Calculated properties

| formula | space group | functional | remark | calculated band gap [eV] |
|---|---|---|---|---|
| lithium cadmium indium telluride (LiCd2InTe4) | I-42m | HSE06 | - | 1.97 |
| åkermanite-type Sr2CoSi2O7 | - | r2SCAN+U | - | 3.68 |
| magnesium iron oxide (Mg6FeO8) | Fm-3m | HSE06 | - | 1.27 |
| Nd7DySe8 | Fm-3m | r2SCAN+rVV10 | 4f levels left out | 0.00 |